{"formula": "dried amorphous SiO2, with strained, exposed Si and 1.4 free OH per nm²", "case": "C atom (bonded to 3 H and Al; C-Al 1.95 Å) of intact adsorbed AlMe2(OiPr), coverage 0.69 per nm²", "xc": "r²SCAN ΔSCF on r²SCAN+rVV10 geometries", "remark": "its lab check passed, but had no case like this; one small patch, and a learned potential made the glass; the surface is metastable, as it has a lower form; at best metastable, as a reacted form is lower", "core-level C 1s binding energy (from the vacuum level of the adsorbate-free surface, calibrated to one measured line) [eV]": 289.58}